DFT results

[DFT-PBEsol] InGaSSe [Pmn21]: average volume per atom = 22.6 Å3/atom
[SCAN+rVV10] CaYAuAg [F-43m]: DOS near EF (about ±0.4 eV) = 0.619 states/eV per atom
[DFT-PBEsol] D023 MgAg3 [I4/mmm]: DOS near EF (about ±0.2 eV) = 0.240 states/eV per atom
[HSE06+D3(BJ)] Pt3Se4Te2 [Cm], sheet, 2 layers: calculated Eg = 0.49 eV
[DFT-r2SCAN] anti-B-sesquioxide-type trimagnesium dinitride (100), 15.3-Å-thick slab: ionization potential (IP) = 4.26 eV
[LDA+U] LiCrSe2 [P-3m1], (10-10) surface, 9.5 Å film: CBM depth below vacuum = 5.67 eV
[r2SCAN+D4] InAl5P2Sb4 [Cm] (remark: doubtful: it includes the strain energy of another functional's geometry): formation energy = -0.31 eV per atom
[DFT-r2SCAN] PtAgCu2 (11-20) [R-3m], 4.1-Å-thick slab: calculated Eg = 0.00 eV